Calculated properties

Within r²SCAN, hexagonal AlN (P63mc) in which O substitutes for 1.39% of the N (dopant concentration 6.7×10²⁰ cm⁻³) (periodically doped with neutral impurities, r2SCAN cell parameters from before doping, excluding SOC) (remark: not checked against measurements) is found to have an E(lowest split CBM level, doped) − E_CBM(undoped) of -0.171 eV, a spectral weight of the lowest CBM-derived level of 90 %, an E(2nd-lowest split CBM level, doped) − E_CBM(undoped) of 0.511 eV and a CB-edge spectral weight in the 2nd-lowest split level of 7 %. Within r²SCAN, GaN (P63mc) with Pb on 6.25% of the Ga sites (2.7×10²¹ cm⁻³) (periodic array of neutral dopants, at the undoped r2SCAN lattice, no spin-orbit coupling) (remark: not checked against measurements; its carriers are neither clearly free nor bound; the conduction band edge is ill-defined) is found to have a doping-induced shift of the lowest sublevel of the split conduction band edge (majority spin) of -0.936 eV, a spectral weight of the lowest sublevel of the split conduction band edge (majority spin) of 62 %, a doping-induced shift of the second-lowest majority-spin CBM sublevel of 0.721 eV and a spectral weight of the second-lowest level into which the conduction band edge splits, majority spin of 36 %. Within LAK on r2SCAN geometries, cubic SrTiO3 (Pm-3m) with Si on 12.5% of the Ti sites (2.1×10²¹ cm⁻³) (periodic array of neutral dopants, at the undoped r2SCAN lattice, no spin-orbit coupling) (remark: not checked against measurements) is found to have an E(lowest split CBM level, doped) − E_CBM(undoped) of 0.048 eV, a spectral weight of the lowest CBM-derived level of 78 %, an E(2nd-lowest split CBM level, doped) − E_CBM(undoped) of 0.281 eV and a CB-edge spectral weight in the 2nd-lowest split level of 14 %. InGaZnO4 in the R3m structure with 11.1% Sb occupancy of the Zn positions (dopant density 1.4×10²¹ cm⁻³) (Ga and Zn ordered into separate layers, periodic C_1h impurity centers in the neutral charge state, lattice vectors from r2SCAN before doping, SOC off) was studied in TASK on r2SCAN geometries (remark: not checked against measurements; another form is close in energy, and other methods may prefer it), where its E(lowest split CBM level, doped) − E_CBM(undoped) equals -1.647 eV, its spectral weight of the lowest CBM-derived level equals 28 %, its E(2nd-lowest split CBM level, doped) − E_CBM(undoped) equals 0.349 eV and its CB-edge spectral weight in the 2nd-lowest split level equals 70 %. AlSb (F-43m) at a substitutional Se doping level of 5.4×10²⁰ cm⁻³ (Sb-site dopant fraction x = 3.12%) (without spin-orbit coupling, r2SCAN+rVV10 cell size and shape kept as before doping, periodically spaced neutral dopants) was studied in r²SCAN (remark: not checked against measurements; its carriers are neither clearly free nor bound; the conduction band edge is ill-defined), where its E(lowest split CBM level, doped) − E_CBM(undoped) equals -0.119 eV, its spectral weight of the lowest CBM-derived level equals 51 %, its E(2nd-lowest split CBM level, doped) − E_CBM(undoped) equals 0.070 eV and its CB-edge spectral weight in the 2nd-lowest split level equals 47 %. Within TASK on r2SCAN geometries, Si3Ge in the P-4m2 structure with 3.12% substitution of Ge by N (3.8×10²⁰ cm⁻³) (ordered alloy, neutral dopant supercell, cell not relaxed after doping (undoped r2SCAN lattice), m site, no spin-orbit) (remark: not checked against measurements; another form is close in energy, and other methods may prefer it; the conduction band edge is ill-defined) is found to have a spin-down (minority) shift on doping of the lowest branch of the split conduction band edge of -0.216 eV, a minority-spin spectral weight of the lowest CBM sublevel of 37 %, a doping-induced energy shift of the second-lowest CBM sublevel, minority spin of 0.120 eV and a host CBM character of the second-lowest CBM-derived minority-spin level of 58 %. Within TASK on r2SCAN+rVV10 geometries, HfS2 (P-3m1) with 2.08% of the S sites occupied by Cl (6.2×10²⁰ cm⁻³) (periodically doped bulk layered solid, neutral dopants, cell held at the pristine r2SCAN+rVV10 size and shape, no spin-orbit interaction) (remark: not checked against measurements) is found to have an E(lowest split CBM level, doped) − E_CBM(undoped) of -0.071 eV, a spectral weight of the lowest CBM-derived level of 28 %, an E(2nd-lowest split CBM level, doped) − E_CBM(undoped) of -0.021 eV, a CB-edge spectral weight in the 2nd-lowest split level of 62 %, a shift ΔE of the third-lowest CBM-derived level upon doping of 0.141 eV and a share of spectral weight in the third-lowest sublevel of the split CBM of 10 %. Pb-substituted beta-Ga2O3 (C2/m, Ga-site fraction 1.67%, dopant concentration 6.3×10²⁰ cm⁻³) (dopants: neutral and periodic, site neighbors: 6 O, lattice: undoped r2SCAN, site symmetry: m, SOC: off) was studied in LAK on r2SCAN geometries (remark: not checked against measurements; another form is close in energy, and other methods may prefer it; the conduction band edge is ill-defined), where its spin-down (minority) shift on doping of the lowest branch of the split conduction band edge equals -0.494 eV, its minority-spin spectral weight of the lowest CBM sublevel equals 55 %, its doping-induced energy shift of the second-lowest CBM sublevel, minority spin equals 0.461 eV and its host CBM character of the second-lowest CBM-derived minority-spin level equals 45 %. Within TASK on r2SCAN+rVV10 geometries, 2H-MoTe2:Zr (P63/mmc, [Zr] = 5.4×10²⁰ cm⁻³, 4.17% of Mo sites) (layered bulk, q = 0 dopants in a periodic supercell, cell fixed at the host r2SCAN+rVV10 lattice, dopant site mm2, spin-orbit coupling not included) (remark: not checked against measurements; another form is close in energy, and other methods may prefer it) is found to have a doping-induced shift of the lowest sublevel of the split conduction band edge (majority spin) of -0.386 eV, a spectral weight of the lowest sublevel of the split conduction band edge (majority spin) of 7 %, a doping-induced shift of the second-lowest majority-spin CBM sublevel of -0.050 eV, a spectral weight of the second-lowest level into which the conduction band edge splits, majority spin of 21 %, a doping-induced shift of the third-lowest level into which the conduction band edge splits, majority spin of 0.015 eV and a percentage spectral weight of the third-lowest split CBM level, majority-spin channel of 51 %. InAlP2 in the P-4m2 structure with 6.25% substitution of Al by C (6.8×10²⁰ cm⁻³) (ordered alloy, neutral dopant supercell, cell not relaxed after doping (undoped r2SCAN lattice), m site, no spin-orbit) was studied in TASK on r2SCAN geometries (remark: not checked against measurements; another form is close in energy, and other methods may prefer it), where its spin-down (minority) shift on doping of the lowest branch of the split conduction band edge equals 0.076 eV, its minority-spin spectral weight of the lowest CBM sublevel equals 48 %, its doping-induced energy shift of the second-lowest CBM sublevel, minority spin equals 0.153 eV and its host CBM character of the second-lowest CBM-derived minority-spin level equals 29 %. 2H-MoTe2:O (P63/mmc, 6.25% Te-site substitution, [O] = 1.6×10²¹ cm⁻³) (periodically doped bulk layered solid, neutral dopants, cell held at the pristine r2SCAN+rVV10 size and shape, no spin-orbit interaction) was studied in TASK on r2SCAN+rVV10 geometries (remark: not checked against measurements), where its E(lowest split CBM level, doped) − E_CBM(undoped) equals 0.107 eV, its spectral weight of the lowest CBM-derived level equals 71 %, its E(2nd-lowest split CBM level, doped) − E_CBM(undoped) equals 0.393 eV and its CB-edge spectral weight in the 2nd-lowest split level equals 8 %. Within r²SCAN, gallium-doped c-ZnS (F-43m) (Ga on 6.25% of Zn sites, 1.6×10²¹ Ga atoms per cm³) (periodically doped with neutral impurities, r2SCAN cell parameters from before doping, excluding SOC) (remark: not checked against measurements; its carriers are neither clearly free nor bound; the conduction band edge is ill-defined) is found to have a doping-induced shift of the lowest sublevel of the split conduction band edge (majority spin) of -0.547 eV, a spectral weight of the lowest sublevel of the split conduction band edge (majority spin) of 64 %, a doping-induced shift of the second-lowest majority-spin CBM sublevel of 0.570 eV and a spectral weight of the second-lowest level into which the conduction band edge splits, majority spin of 35 %.